Simulation summary

HISS+SOC gives a NaCa3Bi2H(100) slab (Immm) (slab thickness = 4.6 Å) an ionisation energy of 3.16 eV.
HSE06 gives the La_Y defect in YTaN2 (R-3m) (sublattice concentration 1/7) a substitutional energy of 1.26 eV.
PBEsol predicts that a Zr2Sn(101) slab (I4/mcm) (slab thickness = 10.9 Å) has a specific surface energy of 1.64 J m-2.
r2SCAN predicts that Ca3Bi3As2PSe3 (Cm) has an elastic-constant Debye temperature T_D of 263.0 K.
r2SCAN+SOC predicts that a PtPd3Au2(101) slab (P4/mmm) (slab thickness = 13.6 Å) has a N(E) within ~0.2 eV of E_F of 1.126 states/eV per atom.
r2SCAN gives a Pd5Au(100) slab (C2/m) (slab thickness = 11.3 Å) a N(E) within ~0.2 eV of E_F of 1.822 states/eV per atom.
r2SCAN predicts that a (101) slab of RuIrCu (around 10 Å in thickness) has a N(E) within ~0.2 eV of E_F of 0.935 states/eV per atom.
PBEsol gives the (10-11) surface of Sc3Zr2N4 (R-3m) (11.0 Å film) a vacuum work function of 3.65 eV.
PBEsol predicts that Sn6Si3Ge (Cm) has a volume per atom of 28.3 A^3/atom.
SCAN predicts that Cu3AgTiTe4 (I222) (remark: doubtful: it includes the strain energy of another functional's geometry) has a formation energy per atom of -0.31 eV per atom.
vdW-DF2 predicts that V2IrCoGe2 (Pm) has a calculated largest gap near E_F of 0.452 eV and a calculated highest occupied to lowest unoccupied eigenvalue gap of 0.452 eV.
PBEsol+DMFT gives the neutral As_i defect in BaVAsO6 (P312) (27 atoms/cell) a largest persistent d-electron local moment in the paramagnet of 0.980 μ_B and a maximum instantaneous local moment of a d shell of 1.558 μ_B.
PET-OMat-S (machine-learned potential) predicts that the (100) surface of UOSe (P4/nmm) (3.8 Å film) has a specific surface energy of 0.40 J m-2.
PBEsol gives a neutral H interstitial in ZnSnO3 (R32) (40-atom cell, from the pure elements) a ΔE_f of 0.74 eV.
WC gives a monoclinic Sr2ScSbO6(010) slab (slab thickness = 5.7 Å) an ionisation energy of 4.67 eV.
MGGAC predicts that the neutral Ar_i defect in LiRhSe2 (P-3m1) (36 atoms/cell) (remark: doubtful) has a refractive index at 589 nm of 3.773 and a 193 nm extinction coefficient of 1.145.